Simulation summary

r²SCAN run on cubic LaRhSb (110) in F-43m finished: E_vac − EF = 3.1 eV
r²SCAN run on rhombohedral lithium hexafluoroaurate in R-3 finished: self-trapping energy of the hole polaron = 0.47 eV, energy of the self-trapped hole level above the valence band maximum = 1.16 eV
HSE06 run on cubic Ca3AsBr3 in Pm-3m finished: computed Eg (direct) = 2.49 eV
r²SCAN run on orthorhombic Ba2NiSi in Cmcm finished: total magnetic moment per atom = 0.0 μ_B/atom
r²SCAN run on TiN: the TiN(001) surface with 1 Cl and 2 O added, and 1 N removed, structure d55cfc finished: energy relative to the initial configuration = -6.47 eV
r²SCAN+rVV10 run on MgAgAs-type YAuPb (100), alternative termination finished: surface formation energy = 1.4 J/m^2
r²SCAN run on tetragonal Dy2Pd2Cd in P4/mbm finished: atomic volume = 22 Å³/atom
PBE run on B19 VPt (001) finished: surface formation energy = 2.0 J/m^2
r²SCAN+rVV10 run on KThPt2 in Pmmn finished: mass density = 10.46 g cm⁻³, E_compound − E_competing phases = 201 meV/atom, cohesive energy (E_coh) = 5.68 eV per atom, DOS at the Fermi level = 0.38 per eV per atom
r²SCAN run on PaTe in R-3m finished: atomic volume = 30 Å³/atom
Quantum ESPRESSO (PBE, equivalent core) run on Si–NH–Si(O)(O) dimer capped with H2N– (left) and –H (right) at a strain of −1% finished: O 1s XPS peak shift = -0.23 eV, right-atom Si 2p BE shift = 3.39 eV
r²SCAN run on tetragonal LaFeGe3 in I4mm finished: total magnetic moment per atom = 0.2 μ_B/atom